{"compound": "gaseous GaH3(py)", "system": "name: trihydrido(pyridine)gallium", "method": "ωB97X-D3(BJ)", "Hirshfeld charge on the Ga atom [e]": 0.19, "Hirshfeld charge on each lone H on the central Ga [e]": -0.16, "Hirshfeld charge on the pyridine ligand [e]": 0.30}
{"compound": "gaseous GaMe2(NiPr2)⁻", "system": "doublet, anion of: (diisopropylamido)dimethylgallium", "method": "ωB97X-D3(BJ)", "remark": "the ion is at best metastable", "Hirshfeld charge on the Ga atom [e]": 0.10, "Hirshfeld charge on each methyl ligand [e]": -0.32, "Hirshfeld charge on the diisopropylamido ligand [e]": -0.46, "Hirshfeld spin population on the Ga atom": 0.66, "Hirshfeld spin population on each methyl ligand": 0.1, "Hirshfeld spin population on the diisopropylamido ligand": 0.15}
{"compound": "gaseous GaH2(SiMe3)⁻", "system": "doublet, anion of: dihydrido(trimethylsilyl)gallium", "method": "ωB97X-D3(BJ)", "Hirshfeld charge on the Ga atom [e]": -0.20, "Hirshfeld charge on each lone H on the central Ga [e]": -0.21, "Hirshfeld charge on the trimethylsilyl ligand [e]": -0.37, "Hirshfeld spin population on the Ga atom": 0.74, "Hirshfeld spin population on each lone H on the central Ga": 0.04, "Hirshfeld spin population on the trimethylsilyl ligand": 0.19}
{"compound": "gaseous GaH(OtBu)⁺", "system": "singlet, cation of: (tert-butoxo)hydridogallium", "method": "ωB97X-D3(BJ)", "Hirshfeld charge on the Ga atom [e]": 0.86, "Hirshfeld charge on the lone H on the central Ga [e]": 0.01, "Hirshfeld charge on the tert-butoxo ligand [e]": 0.13}